{"compound": "MgPSe3/SnS2 heterobilayer", "method": "r2SCAN+rVV10", "binding energy [meV/Å²]": 11.9, "spacing [Å]": 3.54, "interface dipole [eV]": -0.0397}
{"compound": "GaGeTe/MoSi2N4 heterobilayer", "method": "r2SCAN+rVV10", "binding energy [meV/Å²]": 16.6, "spacing [Å]": 3.61, "interface dipole [eV]": 0.0396}
{"compound": "CdCl2/HfSSe heterobilayer", "method": "r2SCAN+rVV10", "binding energy [meV/Å²]": 10.9, "spacing [Å]": 3.44, "interface dipole [eV]": -0.0603}
{"compound": "Mo0.5W0.5Te2/SnSe2 heterobilayer", "method": "r2SCAN+rVV10", "remark": "unreliable, as it has next to no gap", "binding energy [meV/Å²]": 15.3, "spacing [Å]": 3.66, "interface dipole [eV]": -0.354}